Calculated properties

| Formula | Symmetry | Case | Method | Remark | E_form [eV per atom] |
|---|---|---|---|---|---|
| Sr₂MgWO₆ (strontium magnesium tungstate) | No. 127 | - | TPSS | doubtful: it includes the strain energy of another functional's geometry | -2.61 |
| Mn3SnC | Pm-3m | - | MACE-MPA-0 (machine-learned potential) | - | -0.10 |
| ZrTa₂W₂C₅ | No. 44 | - | TPSS | doubtful: it includes the strain energy of another functional's geometry | -0.43 |
| La₂SSe₂ | - | two-dimensional crystal | DFT (PBE) | - | -1.94 |
| Pb8SSe5Te2 | Pm | - | DFT (LDA) | doubtful: it includes the strain energy of another functional's geometry | -0.44 |
| TiNbRu₂ | No. 123 | - | PET-OMat-S (machine-learned potential) | - | -0.46 |
| ScAg₂ | No. 139 | - | MACE-MPA-0 (machine-learned potential) | - | -0.31 |
| ordered Zr₀.₅Ti₂.₅N₂O₃ | No. 8 | - | DFT (PBE) | - | -2.35 |
| Ga₄C | No. 215 | - | PBEsol+D3(BJ) | - | 0.50 |
| ScCr2 | P63/mmc | - | BLYP | doubtful: it includes the strain energy of another functional's geometry | 0.11 |
| Mg6S4SeTe | P3m1 | - | AM05 | - | -1.19 |
| Ag3GaO3 | R32 | - | WC | - | -0.49 |
| NbPtS₄ | No. 12 | - | DFT (r2SCAN) | doubtful: it includes the strain energy of another functional's geometry | -0.64 |
| MoCrO₆ | No. 6 | - | DFT (PBE) | doubtful: it includes the strain energy of another functional's geometry | -1.71 |
| ZrFe₂C | No. 225 | - | DFT (PBEsol) | - | 0.71 |
| RuFeTe₂Se₂ | No. 10 | - | DFT (PBE) | doubtful | -0.25 |